Computed values

| Compound | Symmetry | Case | Theory | Remark | Result |
|---|---|---|---|---|---|
| AgPtAsS$_{2}$ | Cmc2$_{1}$ | neutral vacancy on the silver sublattice, Ag-rich regime | r2SCAN | - | formation energy E$_{f}$ 0.5 eV |
| ScZr$_{4}$N$_{5}$ | I4/m | (001) face | r2SCAN | on (001), O next to Zr, H to N and Zr | DFT-r2SCAN reaction barrier for H$_{2}$O dissociation from the adsorbed molecular precursor 0.15 eV; r²SCAN transition state energy for dissociative chemisorption of H$_{2}$O -0.482 eV |
| Pr$_{2}$Rh$_{3}$Ge | R$\bar{3}$m | (0001) face | r2SCAN | - | surface energy γ 1.4 J m-2 |
| GaSiO$_{3}$ | P4$_{3}$2$_{1}$2 | - | r2SCAN+rVV10 | - | ΔH$_{f}$ -2.4 eV atom⁻¹ |
| Ag$_{16}$Cd$_{7}$RhGe$_{8}$Te$_{8}$Se$_{24}$ | P1 | - | r2SCAN+rVV10 | - | net spin moment 0.0 μB/atom |
| CsHoCdTe3 | Cmcm | - | HSE06 | 4f levels left out | calculated band gap 2.2 eV |
| Ge$_{2}$Te$_{3}$ | C2/c | - | r2SCAN+rVV10 | - | B$_{0}$ 14 GPa |
| rutile titania | - | sulfur in an interstitial position | r2SCAN, against HSE06's band edges | - | donor ionization energy 0.77 eV |
| Ca$_{2}$NiO$_{3}$Br | P4/nmm | - | r2SCAN+U+rVV10 | - | ΔH$_{f}$ -2.3 eV atom⁻¹ |
| LaAu$_{3}$ | P6$_{3}$/mmc | (10$\bar{1}$0) face | r2SCAN | on (10−10), N next to La, H to Au and La | DFT-r2SCAN reaction barrier for NH$_{3}$ dissociation from the adsorbed molecular precursor 1.42 eV; r2SCAN E$_{act}$ for surface dissociation of NH$_{3}$ (gas-phase initial state) 0.58 eV; r²SCAN transition state energy for dissociative chemisorption of NH$_{3}$ 0.576 eV |
| Nd$_{2}$MnRhO$_{6}$ | P2$_{1}$/c | - | r2SCAN | - | wavenumber of the lowest optical phonon at the Γ point 93 cm⁻¹ |
| Sr$_{8}$Rh$_{5}$ | Pm$\bar{3}$m | - | r2SCAN | - | atomic volume 29 Å³ per atom |
| K$_{2}$SnTe$_{5}$ | I4/mcm | - | HSE06 | - | calculated direct gap E$_{g}$^dir 1.05 eV |
| Y$_{4}$Ni$_{3}$Ir | Pmm2 | - | r2SCAN | - | ρ 7.33 g/cc; formation energy with respect to competing phases 17 meV/atom; crystal binding energy relative to isolated atoms 5.20 eV atom⁻¹; density of states at the Fermi energy 0.70 per eV per atom |
| Y$_{3}$Cu$_{5}$ | Cmcm | (010) face | r2SCAN | - | surface energy γ 1.1 J m-2 |
| Sc$_{3}$C$_{4}$ | P4/mnc | helium in an interstitial position | r2SCAN | - | binding energy of an extra helium atom to the host lattice -2.04 eV; relaxation volume Ω$_{rel}$ of an interstitial helium atom 7.0 Å³; ΔM$_{tot}$ of the cell on adding one He atom 0.00 Bohr magnetons |